Computed values

According to anisotropic Eliashberg theory in PBEsol, LaPd2SiP in I4mm has a superconducting temperature by anisotropic Eliashberg theory of 0.2 K.

At the anisotropic Eliashberg theory in PBEsol level, ZnSrSi2 in Cmcm shows a superconducting temperature by anisotropic Eliashberg theory of 1.2 K.

According to anisotropic Eliashberg theory in PBEsol, Ru2SrSb2 in I4/mmm has a superconducting temperature by anisotropic Eliashberg theory of 0.0 K.

According to anisotropic Eliashberg theory in PBEsol, A15 SnNb3 has a superconducting temperature by anisotropic Eliashberg theory of 21.6 K. When it is measured, the superconducting temperature is 18 K (A15, approximate).

According to anisotropic Eliashberg theory in PBEsol, Ac2PBr in R-3m has a superconducting temperature by anisotropic Eliashberg theory of 0.0 K.

According to anisotropic Eliashberg theory in PBEsol, BiPtTe in P213 has a superconducting temperature by anisotropic Eliashberg theory of 1.3 K. In the lab, BiPtTe (pyrite type) shows a superconducting temperature of 1.15 K.

According to anisotropic Eliashberg theory in PBEsol, CuBa2Si2P in P3m1 has a superconducting temperature by anisotropic Eliashberg theory of 0.6 K.

According to anisotropic Eliashberg theory in PBEsol, AcLa4 in R-3m has a superconducting temperature by anisotropic Eliashberg theory of 6.9 K.